Q: What does r²SCAN with HSE06 band edges give for a titanium atom occupying a niobium lattice site in fergusonite LuNbO4 (C2/c) (in the growth limit that most favours this defect)?
A: The ΔH_f (E_F = E_VBM + E_g/2) is -0.01 eV.

Q: What does r²SCAN with HSE06 band edges give for La on Ba's site in BaY4Si5O17 (P21/m) (in the growth that favours it most) (remark: further charges may be stable)?
A: The ΔH_f (E_F = E_VBM + E_g/2) is -0.36 eV.